Formula & Space group & Case & Theory & Remark & Result \\
\hline
WC-type TaN & - & diffusion of the As$_{N}$-V$_{N}$ complex, path: the lowest for long-range travel within one plane & RPBE & a rival form or path lies close; a doubtful electronic state; not checked against measurements & activation volume for migration (positive when the barrier increases with pressure) 2.2 Å³; ∂E$_{m}$/∂ε$_{biax}$ in the (001) plane, tensile strain positive -100 meV/%; minimum strain derivative of the migration barrier over orientations, uniaxial stress along [100] (tensile strain positive) -68 meV/%; maximum strain derivative of the migration barrier over orientations, uniaxial stress along [100] (tensile strain positive) 30 meV/% \\
quartz-type GeO$_{2}$ & - & diffusion of interstitial boron, path: the lowest for long-range travel along one line, charge +3 & HSE & depends on the cell's size; a rival form or path lies close; not checked against measurements & activation volume for migration (positive when the barrier increases with pressure) 2.9 Å³; ∂E$_{m}$/∂ε$_{biax}$ in the (001) plane, tensile strain positive 36 meV/%; minimum strain derivative of the migration barrier over orientations, uniaxial stress along [100] (tensile strain positive) -6 meV/%; maximum strain derivative of the migration barrier over orientations, uniaxial stress along [100] (tensile strain positive) 41 meV/% \\
wurtzite BeO & P63mc & W migration by the interstitial mechanism, path: the lowest for long-range travel within one plane, charge +2 & HSE & a rival form or path lies close; not checked against measurements & activation volume for migration (positive when the barrier increases with pressure) 2.5 Å³ \\
B1 MgO & - & diffusion of the C$_{O}$-V$_{O}$ complex, path: the lowest for long-range travel, charge -2 & HSE & a rival form or path lies close; not checked against measurements & activation volume for migration (positive when the barrier increases with pressure) 8.3 Å³; biaxial strain sensitivity of the activation energy for migration, (001) plane, tension positive, signed minimum over orientations -203 meV/%; strain derivative of the migration barrier for biaxial strain in the (001) plane (tensile positive), maximum over orientations -76 meV/%; minimum strain derivative of the migration barrier over orientations, uniaxial stress along [110] (tensile strain positive) -219 meV/%; maximum strain derivative of the migration barrier over orientations, uniaxial stress along [110] (tensile strain positive) 25 meV/% \\